First-principles data

r2SCAN predicts that ScMn2N in P4/nmm, No. 129 has a largest atomic moment of 3.53 μB, a magnetisation of 0.01 T, a size of the spin polarisation at Fermi level of 8 % and a lead of parallel spins over the best other order of -217 meV per magnetic atom. r²SCAN+U gives Sr16Co7PdMo8O48 in P-1, No. 2 a largest atomic moment of 2.61 μB, a magnetisation of 0.03 T and a lead of parallel spins over the best other order of -9 meV per magnetic atom. r²SCAN+U predicts that MgNiSiO4 in Imma, No. 74 has a largest atomic moment of 1.68 μB, a magnetisation of 0.00 T and a lead of parallel spins over the best other order of -47 meV per magnetic atom. r2SCAN predicts that SrRhO3 in Pnma, No. 62 has a largest atomic moment of 0.50 μB, a magnetisation of 0.19 T, a size of the spin polarisation at Fermi level of 100 % and a lead of parallel spins over the best other order of 27 meV per magnetic atom. r2SCAN predicts that Y4Mg3Si2 in P2/m, No. 10 (remark: the magnetic order is undecided) has a largest atomic moment of 0.07 μB, a magnetisation of 0.01 T, a size of the spin polarisation at Fermi level of 1 % and a lead of parallel spins over the best other order of 1 meV per magnetic atom. r²SCAN+U gives Li16Ni4CrO4(PO4)7 in P1, No. 1 (remark: the magnetic order is undecided) a largest atomic moment of 1.69 μB, a magnetisation of 0.05 T and a lead of parallel spins over the best other order of -14 meV per magnetic atom. r2SCAN gives K8Na7MoC16 in Pm, No. 6 (remark: the magnetic order is undecided) a largest atomic moment of 0.19 μB and a magnetisation of 0.02 T. r²SCAN+U predicts that Ba2Fe2GeO7 in Cc, No. 9 has a largest atomic moment of 3.72 μB, a magnetisation of 0.00 T and a lead of parallel spins over the best other order of -126 meV per magnetic atom. r2SCAN gives TiMn in Pm-3m (remark: the magnetic order is undecided) a largest atomic moment of 2.53 μB, a magnetisation of 0.40 T, a size of the spin polarisation at Fermi level of 76 % and a lead of parallel spins over the best other order of 1 meV per magnetic atom. r2SCAN predicts that Co7Ge in C2/m has a largest atomic moment of 2.10 μB, a magnetisation of 1.66 T, a size of the spin polarisation at Fermi level of 65 % and a lead of parallel spins over the best other order of 37 meV per magnetic atom. r2SCAN gives Fe4SiBi2 in I4/mcm, No. 140 a largest atomic moment of 2.60 μB, a magnetisation of 0.97 T, a size of the spin polarisation at Fermi level of 54 % and a lead of parallel spins over the best other order of 10.1 meV per magnetic atom. r2SCAN gives MnRh2Ir2Ga3 in F-43m, No. 216 a largest atomic moment of 3.89 μB, a magnetisation of 0.49 T, a size of the spin polarisation at Fermi level of 26 % and a lead of parallel spins over the best other order of 37 meV per magnetic atom.